When Ir₄MgZnTi₂ [I4/mmm] is calculated with LDA (remark: doubtful: it includes the strain energy of another functional's geometry), the ΔE_f is -0.64 eV per atom.